Computed values

1. a regular Hf atom (as a self-trapping site) near the interface of HfO2/SiO2 on Si(110), 0.5 Å into the amorphous SiO2 from interface 3, the second interface of SiO2 with HfO2, at a site bonded to 5 O: HISS (remark: one site in one model; shallow levels aren't counted) single stable charge state over the full range of E_F in the Si gap 0.00 e